(10-10)-oriented Ba3MnSb2O6 surface (P-3m1), thickness t = 15.0 Å by CHGNet 0.3.0 (machine-learned potential) -> surface energy 0.38 J/m2